{"formula": "thermal ALD of NiAl on Al-terminated NiAl(100) from Ni(dmap)2, then AlI3, then H2", "case": "doses: 10 Pa for 2 s then 100 Pa for 10 s then 100 Pa for 10 s, with 5 s purges, dmap: 1-dimethylamino-2-propoxide", "xc": "a mean-field microkinetic model on optB88-vdW//rev-vdW-DF2 (worse than guessing on published processes)", "remark": "this model missed its lab check; growth from the precursor alone may be false; the precursor already loosens a ligand as it lands; the model has no sink for the precursor's carbon, so any that stays limits growth; saturation is unsure, as dense layers rebuild the surface; unlimited, CVD-like growth from an endless supply of gas, off the film's composition, with solid C favoured", "net growth per cycle (GPC) of Al at 100 °C [atoms/nm²]": 0.00, "net growth per cycle (GPC) of Ni at 100 °C [atoms/nm²]": 4.6}
{"formula": "thermally activated (plasma-free) ALD of Ni2Al3 on Ni2Al3(10-11) with Al termination, exposures in the order NiCl2, Al(CH3)2Cl, H2", "case": "doses: 10 Pa for 2 s then 100 Pa for 10 s then 100 Pa for 10 s, with 5 s purges", "xc": "a mean-field microkinetic model on RPBE//rev-vdW-DF2 (worse than guessing on published processes)", "remark": "this model missed its lab check; growth may be false or begin too cold, as the functionals may put it too far downhill; growth from the precursor alone may be false; self-limited growth, with solid C favoured; the amount may depend on the film's assumed reach", "net growth per cycle (GPC) of Al at 300 °C [atoms/nm²]": 15, "net growth per cycle (GPC) of Ni at 300 °C [atoms/nm²]": 12, "net growth per cycle (GPC) of Al at 400 °C [atoms/nm²]": 29, "net growth per cycle (GPC) of Ni at 400 °C [atoms/nm²]": 18}
{"formula": "thermal ALD of CuAl on Al/Cu-terminated η2-CuAl(001) (axes b < c < a) from Cu(acac)2, then Al(CH3CH(CH2)CH3)3", "case": "doses: 10 Pa for 2 s then 100 Pa for 10 s, with 5 s purges, acac: acetylacetonate", "xc": "a mean-field microkinetic model on rev-vdW-DF2 (worse than guessing on published processes)", "remark": "this model missed its lab check; growth from the precursor alone may be false; the precursor already loosens a ligand as it lands; the model has no sink for the precursor's carbon, so any that stays limits growth; saturation is unsure, as dense layers rebuild the surface; no growth of CuAl, with solid Al2O3 favoured; that may be false, as this functional puts deposition too far uphill; the co-reactant alone keeps depositing its own metal", "net growth per cycle (GPC) of Al at 100 °C [atoms/nm²]": 0.00, "net growth per cycle (GPC) of Cu at 100 °C [atoms/nm²]": 0.00, "net growth per cycle (GPC) of Al at 200 °C [atoms/nm²]": 0.00, "net growth per cycle (GPC) of Cu at 200 °C [atoms/nm²]": 0.00}
{"formula": "thermal ALD of RuAl on Al/Ru-terminated RuAl(110) from Ru(acac)3, then Al(CH3CH(CH2)CH3)3", "case": "doses: 10 Pa for 2 s then 100 Pa for 10 s, with 5 s purges, acac: acetylacetonate", "xc": "a mean-field microkinetic model on RPBE//rev-vdW-DF2 (worse than guessing on published processes)", "remark": "this model missed its lab check; the precursor already loosens a ligand as it lands; the model has no sink for the precursor's carbon, so any that stays limits growth; no growth of RuAl; that may be false, as this functional puts deposition too far uphill", "net growth per cycle (GPC) of Al at 100 °C [atoms/nm²]": 0.00, "net growth per cycle (GPC) of Ru at 100 °C [atoms/nm²]": 0.00}
{"formula": "thermal ALD of CuAl2 on Al-terminated θ-CuAl2(001) from Cu(acac)2, then AlH(CH3)2", "case": "doses: 10 Pa for 2 s then 100 Pa for 10 s, with 5 s purges, acac: acetylacetonate", "xc": "a mean-field microkinetic model on RPBE//rev-vdW-DF2 (worse than guessing on published processes)", "remark": "this model missed its lab check; the precursor already loosens a ligand as it lands; the model has no sink for the precursor's carbon, so any that stays limits growth; saturation is unsure, as dense layers rebuild the surface; the cycles deposit an excess of the co-reactant's metal, with solid Al2O3 favoured; the co-reactant alone keeps depositing its own metal", "net growth per cycle (GPC) of Al at 200 °C [atoms/nm²]": 9.9}
{"formula": "thermal ALD of ZrAl3 on Al-terminated D023-ZrAl3(110) from ZrI4, then Al(N(CH3)2)3, then H2", "case": "doses: 10 Pa for 2 s then 100 Pa for 10 s then 100 Pa for 10 s, with 5 s purges", "xc": "a mean-field microkinetic model on RPBE//rev-vdW-DF2 (worse than guessing on published processes)", "remark": "this model missed its lab check; saturation is unsure, as dense layers rebuild the surface; self-limited growth", "net growth per cycle (GPC) of Al at 200 °C [atoms/nm²]": 0.45, "net growth per cycle (GPC) of Zr at 200 °C [atoms/nm²]": 0.23}